First-principles data

AgCuGa (P-6m2)
functional: r2SCAN
ΔE_f: 0.03 eV atom⁻¹

W2GaSi3 (P4mm)
functional: mBEEF
ΔE_f: -0.16 eV atom⁻¹

SeV2 (P4/nmm), cell parameters taken from V2Te
functional: rVV10
remark: without LO-TO splitting
top zone-centre optical mode: 309 cm⁻¹

BiNbO4 (C2/c)
functional: SevenNet-0 (machine-learned potential)
ΔE_f: -2.09 eV atom⁻¹

Ba2Se5Si (Cm)
functional: HSE06
m_e*: 1.00 m_0

Br2ClRb3 (Cmcm)
functional: SevenNet-l3i5 (machine-learned potential)
ΔE_f: -1.88 eV atom⁻¹

Cu2ZnCdV2O8 (C2/m), +4.5% biaxial strain in the (001) plane
functional: LDA
calculated E_gap: 1.29 eV

B4HfTa (Immm)
functional: HSE06
cell volume per atom: 9.4 Å^3/atom